DFT results

Crystal  Case  Functional  Remark  Result
the reaction Mo(CH2CHCH2)3(CH2CHCH)* → Mo(CH2CHCH2)3* + CH2CHCH* on Mo(110) precovered with 9.1 O per nm²  1.75 nm² cell  optB88-vdW//rev-vdW-DF2  the same calculation in rev-vdW-DF2 missed its lab check on clean surfaces' barriers  reaction barrier measured from the adsorbed reactant 0.54 eV; reverse activation barrier from the separately adsorbed products 1.21 eV
SiFI2(ads) → SiI2(ads) + F(ads) on tetragonal MoSi2(110) (Mo/Si termination)  -  r²SCAN+rVV10//rev-vdW-DF2  the same calculation in rev-vdW-DF2 missed its lab check  reaction barrier measured from the adsorbed reactant 1.52 eV
the reaction CH3CH2I* → C2H5* + I* on Ru(0001) precovered with 2.0 CH2CHCHCH2 per nm²  1.02 nm² cell  optB88-vdW//rev-vdW-DF2  the same calculation in rev-vdW-DF2 missed its lab check on clean surfaces' barriers; the barrier may be too low, as DFT didn't follow the whole path  reaction barrier measured from the adsorbed reactant 0.23 eV; reverse activation barrier from the separately adsorbed products 1.82 eV
SiHCl3* → SiHCl2* + Cl* on Si-terminated PtSi(011) (b < a < c) with 15.8 Si nm⁻² preadsorbed  simulation cell of 1.58 nm² in the surface plane  r²SCAN+rVV10//rev-vdW-DF2  the same calculation in rev-vdW-DF2 missed its lab check on clean surfaces' barriers; the search may have missed a lower arrangement of the layer; the saddle is mainly another motion than the bond's breaking  reaction barrier measured from the adsorbed reactant 0.60 eV; TS energy vs. gas-phase reactant 0.16 eV
decomposition of surface-bound HCHO to surface-bound HCO and H on Rh(111) with 3.0 coadsorbed PF3 per nm²  simulation cell of 1.01 nm² in the surface plane  optB88-vdW//rev-vdW-DF2  the same calculation in rev-vdW-DF2 missed its lab check on clean surfaces' barriers  reaction barrier measured from the adsorbed reactant 0.24 eV; reverse activation barrier from the separately adsorbed products 0.64 eV; ΔE_TS relative to the clean surface (gas-phase reference for both) -0.03 eV
the reaction Al(CH3CH(CH2)CH3)(acac)* → Al(acac)* + CH3CH(CH2)CH3* on Al/Cu-terminated η2-CuAl(001) (axes b < c < a)  acac: acetylacetonate  rev-vdW-DF2  this method missed its lab check; the barrier may be too low, as DFT didn't follow the whole path; a much lower path may exist  reaction barrier measured from the adsorbed reactant 1.78 eV
acacH* → acac* + H* on Al/Ru-terminated RuAl(110)  Hacac: acetylacetone (enol), acac: acetylacetonate  r²SCAN+rVV10//rev-vdW-DF2  the same calculation in rev-vdW-DF2 missed its lab check; the slab's lower magnetic state isn't used  reaction barrier measured from the adsorbed reactant 0.44 eV; TS energy vs. gas-phase reactant -1.57 eV
surface reaction cyclo[CH(SiCl)CHCHCHCH](ads) → cyclo[CH(Si)CHCHCHCH](ads) + Cl(ads) on Ti5Si3(0001) with mixed Si/Ti termination  -  rev-vdW-DF2  this method missed its lab check; the program warned about an electronic state  reaction barrier measured from the adsorbed reactant 0.02 eV
dissociation of adsorbed Ir(cyclo[CCHCHCHCH]) into Ir* and cyclo[CCHCHCHCH]* on Ir(100)  -  optB88-vdW//rev-vdW-DF2  the same calculation in rev-vdW-DF2 missed its lab check; an adsorbate's ring lies on the surface, and has nearly left its metal  reaction barrier measured from the adsorbed reactant 0.48 eV
the reaction NiCpN* → Ni(Cp)* + N* on Al-terminated NiAl(100)  -  RPBE//rev-vdW-DF2  -  reaction barrier measured from the adsorbed reactant 0.44 eV
the reaction [CH3][N]1[SiH2]2[N]([CH3])[C]12[CH3]* → [CH3][N]1[SiH]2[N]([CH3])[C]12[CH3]* + H* on Ni/Si-terminated NiSi(010) (axes b < a < c)  -  optB88-vdW//rev-vdW-DF2  the same calculation in rev-vdW-DF2 missed its lab check; a bond is so stretched that an adsorbate may be little more than its pieces  reaction barrier measured from the adsorbed reactant 0.15 eV